rhombohedral Bi3Sb5 (R3m, rhombohedral) by MACE-MPA-0 (machine-learned potential) -> second-order elastic constant C44 14.16 GPa, Hill-averaged Poisson ratio 0.330, longitudinal wave velocity of the polycrystalline aggregate 2.591 km/s, polycrystalline transverse sound velocity 1.304 km/s, Debye temperature from elastic wave velocities 134.1 K